According to rev-vdW-DF2//r2SCAN+rVV10, the etch step F2(g) → F (near the surface, with no covalent bond to it) + F (on its neighbour Si), with the surface's C-Si parted (the first reaction of F2 near the C-Si back bond of (*Si)3CF) on 4H-SiC(000-1), with one F on each top C atom (in-plane supercell area: 0.98 nm2) (remark: not checked against measurements; on the hexagonally stacked one of this polytype's two terraces) has an E_ads before reaction (negative = bound) of -0.07 eV and a reaction energy from the separated reactants to the product of -0.35 eV.
According to DFT-r2SCAN, interstitial H in amorphous In-Ga-Zn-O with an In:Ga:Zn atomic ratio of 10:1:1 (q = -1, d(H–In) = 1.79 Å, d_min(H···O) = 2.51 Å) (remark: a learned potential made the glass; this method's wavenumbers just missed their lab check) has a highest harmonic vibrational frequency of H of 1471 1/cm and a Bader atomic charge of H of -0.40 e.
According to ωB97M-V//ωB97X-D3(BJ), the gas-phase dissociation MnMe(CO)3⁺ → Mn(CO)3⁺ + CH3 (remark: not checked against measurements; far from the other functionals; a ground state's spin is unsure) has a dissociation energy at 0 K of 2.00 eV.
According to HSE06 (partly with r2SCAN force constants) + T-matrix and Boltzmann transport, Si_Ga in ZnInGaO4 (R3m, rhombohedral) (ordered structure, +1 charge state, defect concentration 1×10²⁰ cm⁻³, electron-phonon scattering neglected) (remark: the same calculation in r2SCAN missed its lab check on dopants that give free carriers; the defect's scattering is probably a little low; the real, disordered material conducts heat much less well) has a 300 K lattice thermal conductivity k⊥c of 26.6 W/mK and a lattice thermal conductivity along the c axis at 300 K of 19.0 W/mK.
According to r2SCAN + T-matrix and Boltzmann transport, P_Zn in wurtzite ZnO (P63mc, hexagonal) (defects of charge +3 at 1×10²⁰ cm⁻³, no scattering by free electrons or holes, mean over crystal directions) (remark: this method missed its lab check on dopants that give free carriers; the defect's scattering is probably a little low) has a relative decrease in lattice thermal conductivity κL at 300 K of 52 % and a defect contribution to the thermal resistivity at 300 K of 23 m K/kW.
At the scalar-relativistic r2SCAN level, a pair of neutral Al and Ba atoms in vacuum (lowest-energy electronic state found) shows an excitation energy from the lowest to the next electron configuration found at 0.8 Å of 0.36 eV, an excitation energy from the lowest to the next electron configuration found at 0.9 Å of 0.48 eV, an excitation energy from the lowest to the next electron configuration found at 1 Å of 0.28 eV, an excitation energy from the lowest to the next electron configuration found at 1.1 Å of 0.30 eV, an excitation energy from the lowest to the next electron configuration found at 1.2 Å of 0.43 eV and an excitation energy from the lowest to the next electron configuration found at 1.3 Å of 0.25 eV.
According to DD-PBE0 on HSE06 geometries, W_Ga in monoclinic Ga2O3 (charge +2, spin 1/2, on the Ga site with 6 O at a mean 2.00 Å, about Cs symmetry, nucleus: Ga with 4 O at 1.81 to 1.93 Å, 3.4 Å from the atom with the most spin) has a ⁶⁹Ga quadrupole coupling constant of 33.3 MHz and a N↑ − N↓ in the atom's Voronoi cell of 0.000 electrons.
At the r2SCAN on r2SCAN+rVV10 geometries level, a Mg atom (in C5H5Mg; bonded to 5 C, and to Si of the surface) of the adsorbed product of the step Si-H* + MgCp2 → Si-Mg(C5H5)* + CpH on silicon (100) surface in the 2×1 reconstruction with one hydrogen atom bonded to each dimer atom (at a coverage of 0.85/nm²) (remark: the product may have lower forms) shows a Bader atomic charge q(Mg) in the electronic ground state of 1.51 e, a net Bader charge of the core-ionized magnesium atom, core-hole charge included of 1.39 e and a Bader electrons gained by the adsorbate upon core-hole creation (overestimates the charge transfer) of 0.79.
At the CCSD(T)//ωB97X-D3(BJ) level, the formation of NiH(OH)(CO)3 from Ni(CO)3 and H2O by gas-phase oxidative addition (remark: the same calculation in ωB97M-V missed its lab check on transition metals' reaction enthalpies; a large T1 diagnostic) shows a 298 K reaction enthalpy of 117.6 kJ/mol.
According to ωB97M(2)//PBE0-D3(BJ), the gas-phase reaction SnMe3(NHiPr) → SnMe3(NH2) + propene (remark: not checked against measurements) has a ΔH_298K for the reaction of 67.7 kJ/mol.
According to r2SCAN ΔSCF on HSE06 geometries, a Si atom (bonded to 4 C at 1.70 to 1.89 Å; bonded to the added C; 5.0 Å into the 4H-SiC from the interface) at interstitial C (charge -2; 6.5 Å into the 4H-SiC from the interface) in a stack of SiO2/4H-SiC(11-20) interface (remark: atoms' shifts narrowly missed their lab check; one small model of the interface; the frozen core made Si's shifts 12% too large in test molecules) has a change in the same atom's Si 2p binding energy on introducing the defect of -2.07 eV.
According to LAK, AuSb2 (Pa-3, cubic) (r2SCAN-relaxed structure) has an average Fermi velocity of 8.05 ×10⁵ m/s.
According to transition-state theory on r2SCAN+rVV10, the reaction Et2S2 → C2H5S* + C2H5S* (Et2S2 = diethyl disulfide) on bare ruthenium(0001) (surface cell area 1.01 nm², p = 10 Pa) (remark: this method missed its lab check on sticking probabilities; an upper limit; no saddle was found) has a log10 of the reaction probability at 250 °C of 0.0.
According to DFT-HSE06, near-interface oxygen vacancy in a-SiO2/a-InGaZnO4 (d = 4.1 Å from interface 1 into a-SiO2, local coordination 2 × Si) (remark: one site in one model; one charge is only metastable; not converged with the cell's size; this method missed its lab check) has a (+2/0) charge transition level above the a-SiO2 VBM of 3.67 eV, an energy from the +2/0 transition level up to the amorphous SiO2 CBM of 3.80 eV, a (+1/0) charge transition level above the a-InGaZnO4 VBM of 2.70 eV, an energy from the +1/0 transition level up to the amorphous InGaZnO4 CBM of -0.08 eV, a (+1/0) charge transition level above the a-SiO2 VBM of 3.35 eV and an energy from the +1/0 transition level up to the amorphous SiO2 CBM of 4.12 eV.
According to CCSD(T)//PBE0-D3(BJ), the gas-phase reaction BiBr3 + NH3 → BiBr2(NH2) + HBr (remark: not checked against measurements) has a ΔH_298K for the reaction of 97.8 kJ/mol.
At the r2SCAN+rVV10 level, CHF3 on H-terminated Si0.5Ge0.5(100)-(2×1), with one H per dimer atom (molecularly adsorbed at 0.82 per nm²) (remark: one random arrangement of the alloy) shows a net atoms-in-molecules (Bader) charge on the adsorbate of -0.04 e and a vacuum energy level shift on adsorption of 0.00 eV.
At the transition-state theory on r2SCAN+rVV10 (no better than guessing on published processes) level, the initial uptake of (cyclopentadienyl)tris(dimethylamido)hafnium after the inhibitor thiophene (100 Pa; a layer with a one-molecule gap in each cell wherever it stays) on clean W(110) vs. amorphous SiO2 with 4.1 OH/nm² (precursor pressure at the surface 10 Pa) (remark: this method missed its lab check on sticking probabilities; first steps on ideal surfaces, not a film's selectivity; one patch of a glass that a learned potential made; the slab has a lower form; this approach missed its lab check on selectivity; uptake on W(110) is rough) shows a lg of the substrate-to-substrate uptake rate ratio, W(110) divided by SiO2, T = 150 °C of 0.0, a lg of the substrate-to-substrate uptake rate ratio, W(110) divided by SiO2, T = 250 °C of -1.1 and a lg of the substrate-to-substrate uptake rate ratio, W(110) divided by SiO2, T = 350 °C of -2.6.
According to B2GP-PLYP-D3(BJ)//ωB97X-D3(BJ), the PH2⁺ + SH + 2e⁻ channel in electron ionization of gas-phase PH2(SH) (remark: not checked against measurements) has a thermodynamic threshold (T = 0 K) of 12.50 eV.
At the DFT-r2SCAN level, GaN (P63mc) (wurtzite structure, in biaxial tension in (10-10), equal strains in the plane, free along its normal) shows a through-thickness strain at 0.8% equibiaxial strain of -0.5 %, a through-thickness strain at 2% equibiaxial strain of -1.2 %, a through-thickness strain at 4% equibiaxial strain of -2.3 %, a through-thickness strain at 6% equibiaxial strain of -3.2 %, a through-thickness strain at 8% equibiaxial strain of -4.1 % and a through-thickness strain at 10% equibiaxial strain of -4.9 %.
At the HSE06 on r2SCAN geometries level, an In atom (bonded to 6 O; to 5 O without the defect; 3.23 Å from the defect) at interstitial H (charge +1; as a hydroxyl; nearest metals Zn at 2.4 Å, Zn at 2.4 Å, In at 2.7 Å, In at 2.8 Å and In at 2.8 Å) in amorphous indium gallium zinc oxide with an atomic ratio of In:Ga:Zn = 2:1:3 (remark: such values missed their lab check, which had only other elements; a learned potential made the glass) shows a ¹¹⁵In C_Q of 266 MHz.
At the rev-vdW-DF2 level, substitutional Ni on one Si site 3.1 Å below the Si-terminated C54-TiSi2(111) surface (unit cell with a < b < c) (remark: this method missed its lab check on pure metals; the clean surface is partly reconstructed; run without spin, though it may be magnetic) shows a formation energy of substitutional Ni with respect to elemental solid Si and ferromagnetic bulk Ni of 0.44 eV and an E_seg (vs. equivalent site 4.4 Å deep, negative when this site is preferred) of -0.24 eV.
According to DFT-PBEsol, wz-AlN with Si and compensating vacancies on 6.25% and 2.08% of the cation lattice sites, respectively ((0001) film, in-plane biaxial strain +3%, a single quasi-random Al44Si3N48 configuration) (remark: the same calculation in HSE06 missed its lab check) has a computed band gap Eg (counting any defect levels) of 2.45 eV.
According to DFT-PBEsol, wurtzite AlN containing 33.3 at.% lanthanum relative to total cations (zero external stress, random alloy modelled by one Al32La16N48 SQS) has a piezoelectrically stiffened longitudinal sound velocity along the c axis of 6.93 km/s.
According to RPBE on r2SCAN geometries, Ga on Zr's site at the I2 stacking fault on (0001) in Zr (P63/mmc) (remark: not checked against measurements) has an E_seg at the site nearest the fault plane, negative for binding of -0.213 eV.